DFT results

ωB97M-V//ωB97X-D3(BJ) gives the gas-phase dissociative electron attachment e⁻ + SiH2(OMe) → SiH2⁻ + OCH3 (remark: not checked against measurements) a 0 K thermochemical threshold energy of 2.58 eV.

transition-state theory with Eckart tunneling on ωB97M-V//ωB97X-D3(BJ) gives the gas-phase reaction Si(CH3)3(NHSi(CH3)3) + SiCl(OSiH3)3 → SiCl(CH3)3 + Si(CH3)3(NHSi(OSiH3)3) (second reactant: a molecular model of a chloride; surface modeled: silica) (remark: not checked against measurements; part of the path wasn't followed, so the barrier may be higher) a log10 of the ratio of reaction rate to collision rate at 100 °C in the high-pressure limit of -20.4, a log10 of the ratio of reaction rate to collision rate at 200 °C in the high-pressure limit of -18.2, a log10 of the ratio of reaction rate to collision rate at 300 °C in the high-pressure limit of -16.6 and a log10 of the ratio of reaction rate to collision rate at 400 °C in the high-pressure limit of -15.5.

LAK on r²SCAN geometries predicts that a Zn atom (neighbours O at 1.93, 1.97, 2.01, 2.18 and 2.37 Å; nearest metal Ga at 2.95 Å; 4.99 Å from the defect) at an O vacancy holding one H (charge 0; as H on metal; the missing O was bonded to 2 Ga and 1 Zn; nearest metals Ga at 1.9 Å, Ga at 2.0 Å, Zn at 2.3 Å, Ga at 3.2 Å and Ga at 3.3 Å) in a-GaZnO (Ga:Zn = 5:1) (remark: a learned potential made the glass; it may ionize in a larger cell; this form is never the stable one in HSE06) has a spin-up minus spin-down s-electron count in the atomic PAW sphere of 0.005 electrons, a p component of the local spin magnetization in the PAW sphere of 0.003 electrons and a d-projected spin population within the atomic PAW sphere of 0.001 electrons.

r²SCAN+rVV10 gives Ru_4 on TiN(111) with the next N plane completely substituted by NH groups (remark: an idealized termination; this method missed its lab check; reactions weren't searched for, so a lower one may exist) a relative energy of the surface-bond-cleaving geometry versus the lowest-lying intact geometry of -2.24 eV.

scalar-relativistic LDA gives an isolated pair of neutral Ga and Te atoms (lowest electronic state found, classical scattering by the repulsive part of the potential, by centre-of-mass energy) (remark: not checked against measurements) a σm at 100 eV of 4.50 Å², a σm at 300 eV of 2.90 Å², a σm at 1000 eV of 1.63 Å² and a σm at 3000 eV of 0.855 Å².

transition-state theory on HSE06-D3(BJ)//r²SCAN+rVV10 gives the reaction O-[C4H12NSi]* + HfCp(NMe2)3 → O-Hf(C5H5)(NMe2)2* + [C4H12NSi]NMe2 (HfCp(NMe2)3 = (cyclopentadienyl)tris(dimethylamido)hafnium) at a full inhibitor layer of bis(dimethylamino)dimethylsilane (bound by SiMe2(NMe2)2 + H* → SiC4H12N* + C2H7N; 1.7 per nm²) on a-HfO2 with a surface OH coverage of 6.7 per nm² (1.19 nm² cell, gas at 10 Pa) (remark: not checked against measurements; a higher saddle may lie on the way; an unconfirmed saddle; one patch of a glass that a learned potential made; other bonds change too; with estimated vibrations) a common logarithm of the forward reaction rate coefficient (per second, from the adsorbed state) at 250 °C of -12.9.

rev-vdW-DF2//r²SCAN+rVV10 predicts that H2O2(ads) on bare monoclinic-phase ZrO2(-111) (coverage 0.75 per nm², reacted: split into O2H (on Zr) and H (on O), 1 O-H bond opened) (remark: other products may be lower) has a reactive chemisorption energy, gas-phase reference (negative = exothermic) of -1.92 eV.

LAK ΔSCF on r²SCAN geometries predicts that a Ga atom (with a share of the trapped electrons; neighbours O at 1.89, 1.92, 2.09 and 2.28 Å; nearest metal In at 3.01 Å; 1.72 Å from the defect) at an O vacancy (charge 0; the missing O was bonded to 2 In and 1 Ga; nearest metals Ga at 1.7 Å, In at 2.0 Å, In at 2.5 Å, Zn at 2.9 Å and In at 3.0 Å) in melt-quenched amorphous InGaZnO4 (quench rate 270 K/ps) (remark: not checked against measurements; a learned potential made the glass) has a Ga 2p core-level binding energy shift relative to the Ga average in the defect-free film of -0.19 eV.

rev-vdW-DF2 predicts that the surface reaction cyclo[C(CHCH2)CHCHCHCH]* → cyclo[C(CHCH)CHCHCHCH]* + H* over the Al-terminated (100) plane of RuAl (remark: this method missed its lab check) has an activation energy (Ea) relative to the adsorbed reactant state of 1.33 eV.

RPBE ΔSCF on r²SCAN+rVV10 geometries predicts that a Cl atom (bonded to Si of the surface) of adsorbed atomic Cl on pristine (010) facet of Pnma NiSi (smallest lattice constant b) (coverage 0.89 per nm²) (remark: not checked against measurements; the thin slab distorts; the surface is metastable, as it has a lower form) has a Cl 2p3/2 binding energy shift relative to Cl bonded to H in gas-phase HCl (work function of the adsorbate-free surface added) of -4.18 eV.

r²SCAN predicts that an O atom (bonded to 3 In at 2.11 to 2.21 Å) in amorphous multicomponent oxide with In, Ga and Zn cations in a mole ratio of 4:1:1 (defect-free, quenched sample 1) (remark: such values missed their lab check; a learned potential made the glass) has a C_Q(¹⁷O) of 4.42 MHz and a quadrupolar asymmetry parameter ηQ of 0.42.

harmonic transition-state theory on r²SCAN+rVV10//rev-vdW-DF2 predicts that Si2H6* -> SiH3SiH2* + H* on RhSi(011) with the MnP structure, Si-terminated, in the b < a < c setting (remark: the same calculation in rev-vdW-DF2 missed its lab check on barriers; no saddle, as the path falls straight to the products) has a log10 of the forward rate constant in s⁻¹ at 200 °C of 11.6, a log10 of the forward rate constant in s⁻¹ at 300 °C of 11.9, a log10 of the forward rate constant in s⁻¹ at 400 °C of 12.1 and a log10 of the reactive uptake coefficient per gas-surface collision at T = 300 °C of 0.0.

rev-vdW-DF2 gives Al(CH3CH(CH2)CH3)(CH2CHCH2) adsorbed on Al/Ir-terminated IrAl(110) a nearest-neighbour Al_ads–Ir_surf distance of 2.53 Å, a minimum Al-Al bond length between adsorbate and surface of 2.60 Å, a nearest-neighbour C_ads–Al_surf distance of 2.40 Å, a nearest-neighbour C_ads–Ir_surf distance of 2.20 Å, a max. Al-C bond length (adsorbate) of 2.16 Å and a longest carbon-carbon bond length in the adsorbate of 1.54 Å.

HSE gives a H atom occupying a F lattice site (H_F) in rhombohedral YOF (remark: a charge may not be stable; the carriers may be the host's own; the host's gap may be too narrow) a transition level ε(0/−1) measured from the VBM of 6.16 eV, a transition level ε(0/−1) measured down from the CBM of 0.47 eV, a transition level ε(−1/−2) measured from the VBM of 6.30 eV and a transition level ε(−1/−2) measured down from the CBM of 0.32 eV.

PBEsol ΔSCF on r²SCAN+rVV10 geometries predicts that a surface O atom (bonded to Si, and to Hf of the adsorbate; 0.4 Å below the adsorbate-free surface's top heavy atom) beside the adsorbed product of the step Hf-O-H* + SiMe3(NMe2) → Hf-O-SiMe3* + HNMe2 (earlier: HfCl4 binds at O-H and loses Cl as HCl, then H2O replaces the grafted group's Cl with OH, releasing HCl (three times)) on α-cristobalite SiO2(101) slab with single (Q3) silanols at a coverage of 4.9 nm⁻² (coverage 0.61 per nm²) (remark: its lab check passed, but had no case like this; the product may have lower forms) has an EB(O 1s) (adsorbate-free surface E_vac = 0, calibrated to one experimental line) of 537.14 eV and an O 1s BE shift from the substrate signal of -0.80 eV.

r²SCAN+rVV10 gives a (100)-cut slab of B1-AlN (Fm-3m) with 6 cationic layers and vacuum on both sides (bare) (remark: not checked against measurements) an ECoN in cation layer 1 from the surface (mean of both sides) of 5.0, an ECoN in cation layer 2 from the surface (mean of both sides) of 6.0 and an ECoN in cation layer 3 from the surface (mean of both sides) of 6.0.

LAK on r²SCAN geometries predicts that an H atom (neighbours Ga at 1.61 Å (which has 3 O), Zn at 2.19 Å (4 O); nearest O at 2.76 and 2.78 Å) at an O vacancy holding two H (charge +2; as one H on metal and a hydroxyl; the missing O was bonded to 2 In, 1 Ga and 1 Zn; nearest metals Ga at 1.9 Å, Zn at 2.4 Å, In at 2.7 Å, In at 3.0 Å and In at 3.7 Å) in amorphous multicomponent oxide with In, Ga and Zn cations in a mole ratio of 3:2:1 (remark: such values missed their lab check, which had only other elements; a learned potential made the glass) has a C_Q (e²qQ/h) of ²H of 0.069 MHz and a quadrupolar asymmetry parameter ηQ of 0.09.

HSE06 on r²SCAN geometries predicts that GaN (P63mc) with Si on 6.25% of the Ga sites (2.7×10²¹ cm⁻³) (periodic array of neutral dopants, at the undoped r2SCAN lattice, no spin-orbit coupling) (remark: not checked against measurements) has an electron–dopant coupling strength (RMS matrix element × cell volume, Δk = 0.61 Å⁻¹, 1.21 eV from the CB edge) of 42 eV Å³.

ωB97M-V/SMD//B3LYP-D4 predicts that the aqueous cleavage of the Si-O bond of SiF2-O in the ring SiF2O(SiH2O)2 (a cluster model of strained SiO2) by HF with H3O⁺ (3 further explicit waters, etchant at 1 mol/L, its parts already together, associative path) (remark: this method missed its lab check; the change with temperature is unreliable) has a Δ‡G at 80 °C (greatest increase from the reactants or any preceding local minimum) of 69.3 kJ mol⁻¹ and a decadic logarithm of the Eyring–Polanyi rate per bond in s⁻¹ at 80 °C with the pre-formed etchant complex at 1 mol dm⁻³ of 2.6.

transition-state theory on ωB97M(2)//ωB97M-V gives the gas-phase reaction ZnCl2 + H2O → ZnCl(OH) + HCl (remark: not checked against measurements; the saddle lies below the separated products; the barrier from the reactants' complex may be much higher) a lg(k′/s⁻¹) at 200 °C and 100 Pa coreactant partial pressure, pseudo-first-order of -2.1, a lg(k′/s⁻¹) at 300 °C and 100 Pa coreactant partial pressure, pseudo-first-order of -1.0 and a lg(k′/s⁻¹) at 400 °C and 100 Pa coreactant partial pressure, pseudo-first-order of -0.2.

LDA gives the layered Ruddlesden-Popper perovskite Sr4Ti3O10 ((001) film at +3% biaxial strain, space group Aea2, the ideal Ruddlesden-Popper cell's axes a ≤ b, single domain at 0 K and fixed strain) (remark: the same calculation in r2SCAN+rVV10 missed its lab check; the Ruddlesden-Popper cell can't hold tilts that may lower it; the cell is polar, so this may be a frozen ferroelectric's response) an average static dielectric constant of 46.2, a static out-of-plane permittivity of 25.3, an εa(0) of 56.7, a static κ along the b axis of 56.7 and a c-axis static dielectric constant of 25.3.

r²SCAN+rVV10 gives SiH4 adsorbed on bare W(110) (coverage 0.88 per nm², intact) (remark: partly dissociated, with a bond stretched by over 18%; at best metastable, as a reacted form is lower in r2SCAN+rVV10) a shortest interfacial Si-W bond, adsorbate Si to substrate W of 2.51 Å, a shortest interfacial H-W bond, adsorbate H to substrate W of 1.81 Å and a largest Si-H bond length change upon adsorption of 0.270 Å.

PBE0-D3(BJ) predicts that the gas-phase reaction Ga(iPr)3 + H2O → Ga(iPr)2(OH) + C3H8 has an imaginary frequency of the transition state (absolute value) of 1312 1/cm, an O···H separation in the TS structure for the bond undergoing scission of 1.208 Å, a Ga···C separation in the TS structure for the bond undergoing scission of 2.225 Å, a C···H separation in the TS structure for the nascent bond of 1.459 Å and a Ga···O separation in the TS structure for the nascent bond of 2.034 Å.

ωB97M-V//r²SCAN+rVV10 gives atomic N adsorbed on Si0.5Ge0.5(100)-(2×1), with one H on each dimer atom (coverage 0.82 per nm², reacted: NH (with H from the surface, on Si)) (remark: not checked against measurements; one random arrangement of the alloy; other products may be lower) a reactive chemisorption energy, gas-phase reference (negative = exothermic) of -4.58 eV.

HSE06 (relaxed in HSE06) gives a water impurity in amorphous Ga2O3 (one extra H2O, in molecular form or as two OH groups) (at a site beside a void where it rests at charge 0 as two hydroxyls, with O bonded to Ga at 1.93 Å, Ga at 2.07 Å, Ga at 2.23 Å, and O bonded to Ga at 1.98 Å, Ga at 2.05 Å, Fermi level at the conduction band minimum, against water vapour) (remark: a learned potential made the glass; not checked against measurements, and a related check on crystals missed; without dispersion; one site in one model) a defect formation energy E^f[X^q] for q = 0 of -0.70 eV.

GGA-PBEsol gives layered hexagonal phase of Ga0.75Sc0.25N with an yttrium cation fraction of 16.7%, constrained to stay flat (stress-free, one quasi-random Ga28Sc12Y8N48 cell) (remark: not checked against measurements) a cell parameter a of 3.531 Å and a c of 4.627 Å.

PBE0-D3(BJ) predicts that gaseous Zn(SiMe3)Cl has a distance from the central Zn to the ligand Si atom of 2.350 Å, a distance from the central Zn to the ligand Cl atom of 2.115 Å, an IAO partial charge of the central Zn atom of 1.03 e and a Q_Bader of the central Zn of 0.50 e.

ωB97M-V//ωB97X-D3(BJ) predicts that the dissociative attachment of a free electron to IrI(CO) (gas phase, products Ir(CO)⁻ and I) (remark: not checked against measurements; unsure, as CCSD(T) disagrees; a ground state's spin is unsure) has a 0 K thermochemical threshold energy of 1.44 eV.

ωB97X-D3(BJ) gives the product complex of the gas-phase ligand exchange Pt(acac)2 + Zn(C2H5)2 → Pt(C2H5)(acac) + Zn(C2H5)(acac) (singlet; acac: acetylacetonate) a Pt–O distance (bond broken in the reaction) of 2.06 Å, a Mayer bond order of the Pt–O bond broken in the reaction of 0.32, a Zn–C distance (bond broken in the reaction) of 4.49 Å, a Mayer bond order of the Zn–C bond broken in the reaction of 0.00, a r(Pt–C) for the bond made in the reaction of 2.02 Å and a Pt–C Mayer BO (bond made in the reaction) of 1.03.

r²SCAN predicts that missing O atom with 2 H atoms added, near the boundary of amorphous Al2O3 on amorphous InGaZnO4 (1.5 Å into the amorphous InGaZnO4 from interface 1) (remark: one site in one model; a nearby site is lower; a lower state of another sort isn't counted; a lower structure may be missing; not checked against measurements) has an EB (positive = exothermic binding) from 2 atomic H, same charge +2 on both sides of the reaction of 5.83 eV.

dielectric-dependent range-separated hybrid r²SCAN predicts that freestanding monolayer 2H-WSe2 with SH at the Se site (remark: such values missed their lab check) has a transition level ε(+1/0) measured from the VBM of 1.52 eV, a transition level ε(+1/0) measured down from the CBM of 1.05 eV, a (+1/0) charge transition level relative to the vacuum level of -4.24 eV, a transition level ε(0/−1) measured from the VBM of 2.46 eV, a transition level ε(0/−1) measured down from the CBM of 0.12 eV and a (0/-1) charge transition level relative to the vacuum level of -3.31 eV.

B3LYP-D4/C-PCM gives TS1 for Si–N bond cleavage in Si(OH)3–NHSiH3 (silicon nitride cluster model) by HF2⁻ in water (3 further explicit waters, etchant at 1 mol/L, associative path; at this point: Si-F forms and H transfer) a length of the Si–N bond to the leaving group of 1.714 Å, a modulus of the imaginary frequency ωi of 146 1/cm, a r(Si–F, forming) of 2.211 Å and an angle θ between the incipient bond and the bond to the leaving group (LG) of 79 degrees.